DFT results

InGaN₂ in R3m, no. 160, -1% uniaxial deformation along [0001]
functional: PBEsol
mean strain normal to the load axis: 0.249 %

Sr₂H₃I in P3̄m1, no. 164, +1% uniaxial deformation along [11̄00]
functional: PBE
mean strain normal to the load axis: -0.266 %

TiSiC₂ in P6₃mc, no. 186, +1.6% uniaxial deformation along [0001]
functional: PBEsol
mean strain normal to the load axis: -0.428 %

BaFe₂TiO₆ in R3, no. 146, -1% uniaxial deformation along [0001]
functional: r2SCAN
mean strain normal to the load axis: 0.236 %

CuS in P42/mmc, -0.8% uniaxial strain along [100]
functional: PBEsol
remark: doubtful
mean strain normal to the load axis: 0.292 %

Sc2BiAlO6 in R3, -2% uniaxial strain along [0001]
functional: PBEsol
mean strain normal to the load axis: 0.534 %

Pb₂TiNbO₆ in P4/mmm, no. 123, -3% uniaxial deformation along [110]
functional: PBEsol
mean strain normal to the load axis: 1.080 %

MnFeCo in P3m1, no. 156, +1.6% uniaxial deformation along [112̄0]
functional: PBEsol
remark: doubtful
mean strain normal to the load axis: -0.307 %